First-principles data

Formula, Symmetry, Case, Method, Remark, Result
NbV3Se8, Imm2, -, rVV10, -, DOS near EF (about ±0.4 eV) 0.421 states/eV per atom; near-EF spin polarization -24.15 %; maximum local spin moment 1.113 μB; alloy formation enthalpy from the P63/mmc parent compounds NbSe2 and VSe2 5.315 meV per atom
GdCo4B, P6/mmm, -, r2SCAN, -, DOS near EF (about ±0.4 eV) 0.866 states/eV per atom; near-EF spin polarization -56.83 %; maximum local spin moment 6.886 μB
Nb6Cu7, R-3m, -, HISS, -, DOS near EF (about ±0.4 eV) 0.784 states/eV per atom
TaRu3, C2/m, "neutral point defect V_Ta, cell size N_atoms = 32", HSE06, -, DOS near EF (about ±0.4 eV) 0.853 states/eV per atom
ScPtPdIn, F-43m, "point defect Tl_In, 1 of 8 replaced", HSEsol, -, DOS near EF (about ±0.4 eV) 0.374 states/eV per atom
MgRhZn, I4mm, -, SOGGA, -, DOS near EF (about ±0.4 eV) 0.290 states/eV per atom
Pt7Al, Fm-3m, -, LDA, -, DOS near EF (about ±0.4 eV) 0.994 states/eV per atom
BaAg10Zn2, P-1, "neutral point defect V_Zn, cell size N_atoms = 26", optB86b-vdW, -, DOS near EF (about ±0.4 eV) 0.331 states/eV per atom
Hf3Ta3NbC7, P1, "neutral Hf vacancy (site 3 of 3), 28-atom cell", r2SCAN, -, DOS near EF (about ±0.4 eV) 0.214 states/eV per atom
Nb3Rh, Pm-3n, "point defect Mo_Rh, 1 of 8 replaced", vdW-DF-cx, -, DOS near EF (about ±0.4 eV) 0.900 states/eV per atom
L12 CrNi3, -, -, r2SCAN, -, DOS near EF (about ±0.4 eV) 1.158 states/eV per atom; near-EF spin polarization 64.82 %; G_VRH 95.71 GPa; aggregate Young's modulus Y (VRH) 246.9 GPa; c11 262.3 GPa; c12 162.7 GPa
HfRuFeGa, F-43m, "neutral Fe vacancy, 32-atom cell", r2SCAN, -, DOS near EF (about ±0.4 eV) 0.591 states/eV per atom; near-EF spin polarization -40.34 %; total magnetic moment per cell 8.904 μB; maximum local spin moment 2.820 μB
Ta2Co3Si, P6_3/mmc, "point defect Sb_Si, 1 of 6 replaced", r2SCAN, -, DOS near EF (about ±0.4 eV) 0.920 states/eV per atom
NbWV2O8, Cm, "point defect Cl_O (site 4 of 8), 1 of 24 replaced", HSE06, -, DOS near EF (about ±0.4 eV) 0.079 states/eV per atom; near-EF spin polarization 82.79 %; total magnetic moment per cell 16 μB; maximum local spin moment 2.058 μB
Rh7Ga, Fm-3m, "point defect Si_Ga, 1 of 4 replaced", r²SCAN+SOC, -, DOS near EF (about ±0.4 eV) 0.984 states/eV per atom
HfCoAl5, P4/mmm, "neutral point defect Al_Hf, cell size N_atoms = 28", PBEsol, -, DOS near EF (about ±0.4 eV) 0.372 states/eV per atom
Hf5TaRu6, Immm, -, PBEsol, -, DOS near EF (about ±0.4 eV) 0.469 states/eV per atom
ruthenium dioxide (RuO2), Pa-3, "point defect Se_Ru, 25% Se-doped", HSE06, -, DOS near EF (about ±0.4 eV) 0.227 states/eV per atom
Ti2CuAl, Pmmm, "neutral Cu vacancy, 32-atom cell", WC, -, DOS near EF (about ±0.4 eV) 0.952 states/eV per atom
Mg2Pd8Zn, P4/mmm, "point defect Pt_Pd (site 1 of 3), 1 of 32 replaced", HSE06, -, DOS near EF (about ±0.4 eV) 0.501 states/eV per atom
Co2Al2Ge, P-3m1, "neutral Al-on-Ge antisite, 30-atom cell", LDA, -, DOS near EF (about ±0.4 eV) 0.642 states/eV per atom
Ti2Nb2CN3, P4mm, "neutral point defect V_Nb (next to 4 C and 2 N), cell size N_atoms = 32", r2SCAN, -, DOS near EF (about ±0.4 eV) 0.413 states/eV per atom
CsKIn2Pb2, P4mm, "neutral point defect Cs_i, cell size N_atoms = 24", PBEsol, doubtful, DOS near EF (about ±0.4 eV) 0.217 states/eV per atom
MnFe, P-6m2, -, WC, -, DOS near EF (about ±0.4 eV) 1.179 states/eV per atom